When a vanadium-on-Ti substitution (6-fold site) in Ti3NiGe2Si2 (Pm) (1 out of 12) is calculated with r2SCAN, the density of states within about 0.4 eV of the Fermi level is 0.541 states/eV per atom.

When BaMgAuSiGe (C2221) is calculated with LDA, the density of states within about 0.4 eV of the Fermi level is 0.290 states/eV per atom.

We ran BEEF-vdW on B2 PdIn and found that its density of states within about 0.4 eV of the Fermi level is 0.365 states/eV per atom.

When a Br-on-S substitution (Br_S) in Rh3Bi2S2 (I213) (1 out of 8) is calculated with optB88-vdW, the density of states within about 0.4 eV of the Fermi level is 0.514 states/eV per atom.

When a neutral Ge vacancy (V_Ge) (next to 2 Ge, 3 Si and 5 W) in ordered W0.8Mo0.2GeSi (Cm) (periodic cell with 30 atoms) is calculated with PBEsol, the density of states within about 0.4 eV of the Fermi level is 0.339 states/eV per atom.

We ran HSE06 on Y substituting for Eu in EuMg2Sb2 (P-3m1) (1 in 6) and found that its density of states within about 0.4 eV of the Fermi level is 0.137 states/eV per atom, its spin polarisation near the Fermi level is 21.53 %, its net spin moment of the cell is 35.36 μB and its largest spin moment on one atom is 6.956 μB.

When a vanadium-on-Ta substitution in Ta3W5 (Im-3m) (1 out of 12) is calculated with PBEsol, the density of states within about 0.4 eV of the Fermi level is 0.538 states/eV per atom.

When ordered Hf0.5Zr0.5In0.5Al0.5 (P4mm) is calculated with HISS, the density of states within about 0.4 eV of the Fermi level is 0.510 states/eV per atom.

When a neutral Mn vacancy (site 1 of 2) in Mn3Pd12Sb (P4/mmm) (32-atom cell) is calculated with PBEsol, the density of states within about 0.4 eV of the Fermi level is 0.881 states/eV per atom, the spin polarisation near the Fermi level is 10.33 %, the net spin moment of the cell is 22.11 μB and the largest spin moment on one atom is 3.951 μB.

We ran optB88-vdW on a neutral Mo antisite on the Os site (Mo_Os) in LiMoOsAl (F-43m) (periodic cell with 32 atoms) and found that its density of states within about 0.4 eV of the Fermi level is 0.382 states/eV per atom.

When a neutral O vacancy (Vac_O) (site 4 of 4) in WV2IrO8 (Imm2) (periodic cell with 36 atoms) is calculated with PBEsol, the density of states within about 0.4 eV of the Fermi level is 0.347 states/eV per atom, the spin polarisation near the Fermi level is 51.80 %, the net spin moment of the cell is 5.813 μB and the largest spin moment on one atom is 1.118 μB.

We ran rVV10 on a neutral Pt vacancy (V_Pt) (next to 3 S and 3 Se) in SnPt2SSe5 (P3m1) (periodic cell with 36 atoms) and found that its density of states within about 0.4 eV of the Fermi level is 0.395 states/eV per atom.